- monoclinic Ga2In6Ag2As7Te3 in C2: r2SCAN meta-GGA density of states at the Fermi level 0.163 per eV per atom
- monoclinic AlGaSe3 in Cc: r²SCAN+rVV10 density 4.47 g/cc, decomposition energy ΔEd (compound minus competing phases) 7 meV per atom, cohesive energy (E_coh) 3.81 eV per atom
- ZrRu2 in P63/mmc: r2SCAN meta-GGA density 9.93 g/cc, decomposition energy ΔEd (compound minus competing phases) 79 meV per atom, cohesive energy (E_coh) 6.48 eV per atom, density of states at the Fermi level 0.95 per eV per atom
- rhombohedral In2C3O9 in R32: r2SCAN meta-GGA enthalpy of formation -1.51 eV per atom
- rhombohedral AlMnSi62 in R3m: r2SCAN meta-GGA enthalpy of formation 0.04 eV per atom
- triclinic Al13MgNaTe20 in P1: r²SCAN+rVV10 modulus of rigidity (G) 17 GPa, E 41 GPa
- cubic ZnMg3Te4 in P-43m, (100) slab: r2SCAN meta-GGA γ_surf 0.53 J/m^2
- Co2SbAs in P-6m2: HSE06 hybrid DFT calculated energy band gap 0.00 eV
- cubic CuRhNi6 in Fm-3m: r2SCAN meta-GGA modulus of rigidity (G) 97 GPa, E 252 GPa
- triclinic Ta7ThLa7SiO32 in P1, (321) slab: DFT (PBEsol) γ_surf 1.03 J/m^2
- monoclinic ZnCd2HgO4 in Pc: r2SCAN meta-GGA enthalpy of formation -1.05 eV per atom
- Ca3SiO4(O2) in P21, no spin: r²SCAN+rVV10 enthalpy of formation -2.98 eV per atom
- tetragonal GaMo3Si5 in I4mm, (001) slab, slab: large: RPBE RPBE ΔE_ads(*C) 1.83 eV, RPBE ΔE_ads(*O) -0.13 eV, difference in energy of adsorption (C minus O) at the GGA-RPBE level 1.96 eV
- trigonal VAl38N39 in P31m: r2SCAN meta-GGA (remark: the magnetic order is undecided) largest atomic magnetic moment 1.46 Bohr magnetons, saturation magnetization 0.03 T, FM stabilisation energy against the most favourable competing order 0.0 meV per magnetic atom
- OsIn2Ga in P42/mnm, (111) surface: r²SCAN+rVV10 γ_surf 1.36 J/m^2
- MgBeS2 in I-42d: HSE06 hybrid DFT enthalpy of formation -1.33 eV per atom